Calculated properties

amorphous InGaZnO4 quenched at 3 K/ps, O atom (bonded to 1 In, 1 Ga and 1 Zn; 3.18 Å from the defect) at an O vacancy (charge +2; the missing O was bonded to 3 In and 1 Zn; nearest metals In at 2.2 Å, In at 2.3 Å, In at 2.6 Å, Zn at 2.7 Å and Ga at 3.1 Å) by LAK on r²SCAN geometries (remark: such values missed their lab check; a learned potential made the glass) => quadrupole coupling C_Q of ¹⁷O 3.98 MHz
InF3(01-12) slab, reaction InCl2* + F* → In vacancy + InFCl2(g) at a top In atom (originally bonded to 6 F), A = 1.17 nm² per surface cell by RPBE//r²SCAN+rVV10 (remark: not checked against measurements; a state may be metastable) => desorption energy of the etch product 2.22 eV
clean TiN (100) facet, reaction [C5H7O2]* + TiCl4 → Cl* + [C5H7O2]TiCl3* at a full inhibitor layer of acetylacetone (enol) (bound by Hacac → C5H7O2* + ½ H2; 3.4 per nm²), less one molecule per cell,, slab cell with a surface area of 1.78 nm² by optB88-vdW//r²SCAN+rVV10 (remark: not checked against measurements; from a constrained structure, not a true saddle; the adsorbed precursor is ionized, so this holds only at about one per cell) => activation barrier (from the adsorbed state) 0.26 eV
rock-salt MgO, (001) film clamped to the lattice of VN, space group I4/mmm by DFT (PBEsol) (remark: not checked against measurements) => strain energy relative to the stress-free cell 46.7 meV per formula unit, mean in-plane stress (positive if tensile) -13.3 GPa, imposed biaxial strain (positive if tensile) -3.24 %
bare Mo(110) surface, surface Mo atom (bonded to 10 Mo, and to 2 Si of the adsorbate; 0.1 Å above the adsorbate-free surface's top heavy atom) beside intact adsorbed Si2H6, surface coverage 0.89 nm⁻² by RPBE ΔSCF on r²SCAN+rVV10 geometries (remark: its lab check passed, but had no case like this; partly dissociated, with a bond stretched by over 18%; at best metastable, as a reacted form is lower) => core-level Mo 3d5/2 binding energy (from the Fermi level, calibrated to one measured line) 227.66 eV, core-level Mo 3d5/2 binding-energy shift (relative to the substrate's own line) -0.24 eV
Sr3Ti2O7 member of the Ruddlesden-Popper homologous series, (001) film clamped to the lattice of SrRuO3, space group I4/mmm, the ideal Ruddlesden-Popper cell's axes a ≤ b by PBEsol on r²SCAN+rVV10 geometries (remark: this method missed its lab check) => optical permittivity along a 5.53, optical permittivity along b 5.53, optical permittivity along c 5.27
4H-CSi [P6_3mc], silicon divacancy (V_Si–V_Si), kk configuration on Si sites, total magnetic moment 2 μ_B for q = 0 and 3 μ_B for q = -1 by DD-r²SCAN (remark: the same atoms are lower as another defect; the spin is unsure; may be a broken-symmetry spin state; such values missed their lab check) => vertical emission energy if radiative (electron capture at charge 0) 1.24 eV, vertical photoionization energy (electron release from charge -1) 2.09 eV, vertical emission energy if radiative (hole capture at charge -1) 1.42 eV, vertical photoionization energy (hole release from charge 0) 2.26 eV
short-circuited SrVO3/KNbO3/SrVO3 (001) capacitor with a tetragonal P4mm film and VO2-terminated electrodes, film: 17 cation layers, termination: KO, electrodes: SrVO3 (cubic perovskite) strained to the film, model: abrupt single-domain by PBEsol on r²SCAN+rVV10 geometries (remark: the same calculation in HSE06 missed its lab check; sensitive to the k-mesh; sensitive to spin; carriers spilled into the film in r2SCAN+rVV10, so barriers and fields reflect a pinned band edge, not the interface) => electron barrier (interface that the polarization points away from) -0.04 eV, electron barrier (interface that the polarization points toward) -0.22 eV, hole barrier (interface that the polarization points away from) 1.59 eV, hole barrier (interface that the polarization points toward) 1.77 eV
gaseous ReF3⁻, quartet, anion of: rhenium trifluoride by ωB97X-D3(BJ) => shortest Re-F distance (center to ligand) 1.923 Å, longest Re-F distance (center to ligand) 1.929 Å, smallest F-Re-F angle 83 degrees, largest F-Re-F angle 139 degrees
an interstitial H2 molecule in amorphous In-Ga oxide (In:Ga = 3:1), mean over sites beside voids by HSE06 + transition-state theory with r²SCAN prefactors (remark: a learned potential made the glass; not checked against measurements) => log10 of the lowest-barrier hop's rate per second (charge 0, H2 moves to another place, at 100 °C) 2.1, log10 of the lowest-barrier hop's rate per second (charge 0, H2 moves to another place, at 250 °C) 5.1, log10 of the lowest-barrier hop's rate per second (charge 0, H2 moves to another place, at 400 °C) 6.7
gas-phase dissociative electron attachment e⁻ + triaz → (CH3)2CHNNN⁻ + iPr, parent molecule: the neutral radical of the 1,3-diisopropyltriazenido ligand by PBE0-D3(BJ)//ωB97X-D3(BJ) (remark: not checked against measurements) => thermochemical threshold energy at 0 K 0.62 eV
fluorinated α-Al2O3(0001) with 15.3 F/nm², ligand transfer F* + Zn(CH3)2 → CH3* + ZnF(CH3), which hands CH3 to a top Al atom (originally bonded to 3 O and 3 F), A = 1.37 nm² per surface cell by RPBE//r²SCAN+rVV10 (remark: not checked against measurements) => adsorption energy before reaction (negative if bound) 0.17 eV, reaction energy (from the separated reactants to the separated products, in the surface's lowest form found) 1.91 eV